Computed values

## pristine W(110), surface W atom (bonded to 10 W, and to Al of the adsorbate; level with the adsorbate-free surface's top heavy atom; one of 3 alike) beside reacted AlMe3 (split into CH3Al (on W) and 2 × CH3 (on W)), coverage 0.88 per nm²
RPBE ΔSCF on r²SCAN+rVV10 geometries results
remark: its lab check passed, but had no case like this; other products may be lower
W 4f7/2 BE (vs. E_F, one-point calibration to experiment): 30.97 eV
E_B(W 4f7/2) − E_B(substrate W 4f7/2): -0.42 eV